Simulation summary

Q: What does r2SCAN meta-GGA give for Li2PbO3 [C2/c]?
A: The elastic tensor component C11 is 136 GPa, the elastic tensor component C12 is 53.8 GPa, the elastic tensor component C13 is 39.0 GPa, the elastic tensor component C22 is 195 GPa, the elastic tensor component C23 is 63.9 GPa and the elastic tensor component C33 is 236 GPa.

Task: estimate the r2SCAN+rVV10 result for PNF2 [Cmc21].
Answer: elastic tensor component C44 13.8 GPa, elastic tensor component C55 2.6 GPa and elastic tensor component C66 2.6 GPa

Q: What does r2SCAN meta-GGA give for Mo8V3W [Immm]?
A: The elastic tensor component C44 is 88.7 GPa, the elastic tensor component C55 is 88.1 GPa and the elastic tensor component C66 is 154 GPa.

Q: What does r2SCAN meta-GGA give for H7Mg3Re [P63/mmc]?
A: The elastic tensor component C11 is 124 GPa, the elastic tensor component C12 is 26.6 GPa, the elastic tensor component C13 is 32.6 GPa, the elastic tensor component C33 is 191 GPa and the elastic tensor component C44 is 44.3 GPa.

Q: What does r2SCAN meta-GGA give for Pd2Pt3In [Fddd]?
A: The elastic tensor component C44 is 78.9 GPa, the elastic tensor component C55 is 44.0 GPa and the elastic tensor component C66 is 88.0 GPa.

Task: estimate the r2SCAN+rVV10 result for KSe4Sn2 [Cm].
Answer: elastic tensor component C46 -1.4 GPa

Task: estimate the r2SCAN+U result for ZnFeF5 [P-1].
Answer: elastic tensor component C11 109 GPa, elastic tensor component C12 57.7 GPa, elastic tensor component C13 45.2 GPa, elastic tensor component C22 81.5 GPa, elastic tensor component C23 45.9 GPa and elastic tensor component C33 128 GPa

Task: estimate the r2SCAN meta-GGA result for Cu2NiS8Sn3 [R-3m].
Answer: elastic tensor component C11 152 GPa, elastic tensor component C12 55.8 GPa, elastic tensor component C13 45.6 GPa, elastic tensor component C33 145 GPa, elastic tensor component C44 34.7 GPa and elastic tensor component C14 12.2 GPa

Q: What does r2SCAN+U give for Al2CrLa3O9 [P-3m1]?
A: The elastic tensor component C11 is 390 GPa, the elastic tensor component C12 is 121 GPa, the elastic tensor component C13 is 115 GPa, the elastic tensor component C33 is 398 GPa, the elastic tensor component C44 is 130 GPa and the elastic tensor component C14 is 8.1 GPa.

Q: What does r2SCAN meta-GGA give for RbY(SeO3)Cl2 [P-1]?
A: The elastic tensor component C44 is 5.0 GPa, the elastic tensor component C55 is 8.5 GPa, the elastic tensor component C66 is 14.1 GPa, the elastic tensor component C14 is -0.1 GPa, the elastic tensor component C15 is 2.2 GPa and the elastic tensor component C16 is 1.6 GPa.

Q: What does r2SCAN+U give for MnTaNbO6 [P21212]?
A: The elastic tensor component C11 is 267 GPa, the elastic tensor component C12 is 125 GPa, the elastic tensor component C13 is 94.1 GPa, the elastic tensor component C22 is 223 GPa, the elastic tensor component C23 is 112 GPa and the elastic tensor component C33 is 206 GPa.

Q: What does r2SCAN meta-GGA give for AuHf3Ru2 [P4/mmm]?
A: The elastic tensor component C11 is 329 GPa, the elastic tensor component C12 is 99.5 GPa, the elastic tensor component C13 is 138 GPa, the elastic tensor component C33 is 263 GPa, the elastic tensor component C44 is 71.5 GPa and the elastic tensor component C66 is 61.4 GPa.

Task: estimate the r2SCAN+rVV10 result for Ba2InO [Cmcm] (remark: elastically unstable).
Answer: elastic tensor component C11 37.1 GPa, elastic tensor component C12 20.0 GPa, elastic tensor component C13 17.4 GPa, elastic tensor component C22 79.1 GPa, elastic tensor component C23 23.8 GPa and elastic tensor component C33 87.2 GPa

Q: What does r2SCAN meta-GGA give for BiNiTi3 [P21/m]?
A: The elastic tensor component C46 is 11.4 GPa.

Q: What does r2SCAN meta-GGA give for Ca2AuZn [P21/m]?
A: The elastic tensor component C11 is 64.9 GPa, the elastic tensor component C12 is 36.3 GPa, the elastic tensor component C13 is 30.4 GPa, the elastic tensor component C22 is 70.3 GPa, the elastic tensor component C23 is 36.0 GPa and the elastic tensor component C33 is 53.7 GPa.

Task: estimate the r2SCAN meta-GGA result for Cu3LaPt2 [Cmmm].
Answer: elastic tensor component C44 50.6 GPa, elastic tensor component C55 62.8 GPa and elastic tensor component C66 54.5 GPa